Computed values

TiTa2Sb (space group P42/mmc), Mg at the Ti position (Mg_Ti), 1 in 8 / MS-PBEl / mean density of states in a window of roughly ±0.4 eV centred on EF 0.879 states/eV per atom
nickel (space group R-3m), neutral native Ni interstitial (Ni_i), 27-atom cell / HSE06 hybrid DFT (remark: doubtful: the run may have ended in a false, metastable or unconverged electronic or spin state) / mean density of states in a window of roughly ±0.4 eV centred on EF 0.276 states/eV per atom / spin polarization near EF -36.53 % / total spin moment per cell 24.35 μB / largest atomic spin magnetic moment 1.096 μB